Simulation summary

A neutral vacant S site (site 1 of 4) in a sheet of Mo3S4Te2 (27-atom cell) was studied in DFT (PBEsol), where its thickness excluding van der Waals radii equals 3.581 Å, its avg. 1NN radial relaxation around the defect (+ outward, − inward) equals -0.031 Å and its displacement d_max of the most displaced host atom equals 0.086 Å.
An As-for-Se substitution in a sheet of SnSSe (8.33% As) was studied in DFT (PBE), where its thickness excluding van der Waals radii equals 3.217 Å, its average distance from the impurity site to the 3 nearest atoms equals 2.728 Å and its areal strain based on area per atom equals -0.669 %.
Within DFT (PBEsol), a neutral Sn-on-S antisite in a sheet of HfSnS2Se2 (36-atom cell) is found to have a thickness excluding van der Waals radii of 4.260 Å, an avg. 1NN radial relaxation around the defect (+ outward, − inward) of -0.016 Å and a displacement d_max of the most displaced host atom of 0.923 Å.
Within rev-vdW-DF2, a 2D sheet of LiOH in P4/nmm (1 layer) is found to have a thickness excluding van der Waals radii of 3.642 Å and an a of 3.546 Å.
Within DFT (PBE), a neutral Se-on-Sn antisite in a sheet of ZrSnSe4 (36-atom cell) is found to have a thickness excluding van der Waals radii of 3.362 Å, an avg. 1NN radial relaxation around the defect (+ outward, − inward) of -0.094 Å and a displacement d_max of the most displaced host atom of 0.176 Å.
A P-for-Se substitution in a sheet of ZrSe2 (7.14% P) was studied in DFT (PBEsol), where its thickness excluding van der Waals radii equals 3.216 Å, its average distance from the impurity site to the 3 nearest atoms equals 2.529 Å and its areal strain based on area per atom equals -1.743 %.
Within DFT (PBEsol), a neutral vacant Ge site (next to 2 S and 1 Te) in a sheet of ordered GeS0.5Se0.25Te0.25 (32-atom cell) is found to have a thickness excluding van der Waals radii of 2.989 Å, an avg. 1NN radial relaxation around the defect (+ outward, − inward) of 0.280 Å and a displacement d_max of the most displaced host atom of 0.358 Å.
A neutral vacant C site in a sheet of YCI (24-atom cell) was studied in DFT (PBEsol), where its thickness excluding van der Waals radii equals 6.989 Å, its avg. 1NN radial relaxation around the defect (+ outward, − inward) equals -0.635 Å and its displacement d_max of the most displaced host atom equals 0.635 Å.